Compound & Functional & Remark & E$_{segr}$ vs the same defect in bulk CoSi$_2$ (<0 = bound) [eV] \\
\hline
diffusion of the pair of substitutional B and a vacancy on Si sites along the Σ11 (113)[1-10] symmetric tilt grain boundary in fluorite CoSi2 & RPBE & not checked against measurements & -1.90 \\